Simulation summary

1. SrAl2Si2 (P-3m1, No. 164), neutral native Sr interstitial, 45-atom cell, from the pure elements: DFT-PBE defect formation energy 1.48 eV
2. Sr3CdF8 (Pm-3m, No. 221), Ca on the Cd site, 1 in 4: AM05 ΔE_sub -5.50 eV
3. GeSi8C3 (P3m1), neutral Si vacancy (site 3 of 8), 36-atom cell: DFT-PBEsol density of states within about 0.4 eV of the Fermi energy 0.191 states/eV per atom
4. CrNi3 (I4/mmm, No. 139), (100) surface plane, 6.9 Å film: MEAM (force field) (remark: not the ground state) γ_surf 1.92 J m⁻²
5. GaAl3PAs3 (R3m, No. 160): PET-MAD-S 1.6 (machine-learned potential) average volume per atom 22.3 Å³/atom
6. WGeSi (I4mm), (110) surface, 11.5 Å film: DFT (LDA) work function 4.48 eV
7. monoclinic BaBiO3 (C2/m), neutral C interstitial, 30-atom cell, from the pure elements: DFT-r2SCAN (remark: doubtful: it includes the strain energy of another functional's geometry) defect formation energy 0.93 eV
8. CaIrO3 (Cmcm): LAK density of states within about 0.4 eV of the Fermi energy 0.236 states/eV per atom, near-EF spin polarization -73.49 %, maximum atom-resolved spin moment 0.657 μB